- O at an interstitial site in amorphous InGaZnO4 formed by cooling at 270 K/ps, at a site where it rests at charge 0 as a peroxide ion, with O bonded to Zn at 2.00 Å, In at 2.07 Å, Ga at 2.30 Å, and O bonded to Ga at 1.95 Å, In at 2.31 Å, In at 2.56 Å: r2SCAN (remark: a learned potential made the glass; not checked against measurements, and a related check on crystals missed; a single hole may be bound too weakly; one site in one model) (0/-) acceptor level below the conduction band 0.80 eV, (0/-) acceptor level above the valence band 0.68 eV
- F_O in amorphous In-Ga oxide (In:Ga = 2:1), at an O site originally bonded to Ga at 1.85 Å, In at 2.07 Å, In at 2.11 Å: r2SCAN (remark: a learned potential made the glass; not checked against measurements; one site in one model; may include the glass's own relaxation; in a larger cell the conduction band may take its electrons) (+/-) transition level below the conduction band -1.36 eV
- single N-for-O substitution in an amorphous oxide with cation composition In:Ga:Zn = 4:1:1, at an O site originally bonded to Ga at 1.98 Å, In at 2.11 Å, In at 2.23 Å, In at 2.43 Å: r2SCAN (remark: a learned potential made the glass; not checked against measurements, and a related check on crystals missed; the RPA puts such levels lower in energy; one site in one model) (+/-) transition level below the conduction band 0.49 eV
- Co adatom on free-standing monolayer h-BN: r2SCAN+rVV10 + spin-orbit coupling (remark: the conduction band edge is a weakly bound state; such values missed their lab check) (+/0) donor level below the conduction band 4.06 eV, (0/-) acceptor level below the conduction band 0.78 eV
- O interstitial in 1:4:1 (In:Ga:Zn) amorphous In-Ga-Zn oxide, at a site where it rests at charge 0 as a peroxide ion, with O bonded to In at 2.19 Å, In at 2.19 Å, and O bonded to Ga at 1.87 Å, In at 2.27 Å: HSE06 (relaxed in HSE06) (remark: a learned potential made the glass; not checked against measurements, and a related check on crystals missed; one site in one model; includes a lasting rearrangement of the glass; a lower form of another sort isn't counted) (0/-) acceptor level below the conduction band 1.05 eV, (-/2-) double acceptor level below the conduction band 1.80 eV, (0/-) acceptor level above the valence band 1.85 eV, (-/2-) double acceptor level above the valence band 1.11 eV
- single N-for-O substitution in an amorphous oxide with cation composition In:Ga:Zn = 2:1:3, at an O site originally bonded to Ga at 1.78 Å, Zn at 1.88 Å, Zn at 1.97 Å: HSE06 (relaxed in HSE06) (remark: a learned potential made the glass; not checked against measurements, and a related check on crystals missed; one site in one model) (+/0) donor level below the conduction band 0.53 eV, (0/-) acceptor level below the conduction band 0.21 eV, (+/-) transition level above the valence band 1.92 eV, (+/0) donor level above the valence band 1.76 eV, (0/-) acceptor level above the valence band 2.07 eV
- interstitial H in amorphous In-Ga oxide (In:Ga = 1:2), 180-atom sample no. 4: HSE06 (remark: a learned potential made the glass; not checked against measurements; the RPA puts such levels lower in energy) energy below the CB edge at which the formation energies of the most stable +1 site and the most stable -1 site cross (hydride only for charge -1) -0.81 eV, trap depth below EC of the (+1/-1) level, with the energetically preferred site taken for each charge -0.53 eV
- N_O in amorphous Ga-Zn oxide (Ga:Zn = 1:1), at an O site originally bonded to Ga at 1.83 Å, Ga at 1.84 Å, Zn at 1.98 Å: HISS (remark: a learned potential made the glass; not checked against measurements, and a related check on crystals missed; a single hole may be bound too weakly; one site in one model) (+/0) donor level below the conduction band 3.37 eV, (0/-) acceptor level below the conduction band 1.65 eV, (+/0) donor level above the valence band 0.61 eV, (0/-) acceptor level above the valence band 2.33 eV